First-principles data

Calculations on CuPt-ordered InGaSb₂ (+1.5% biaxial strain in the (0001) plane, other dimensions held) with PET-OMat-S (machine-learned potential) (remark: without LO-TO splitting) yield a highest-frequency Γ mode without LO–TO splitting of 186 1/cm.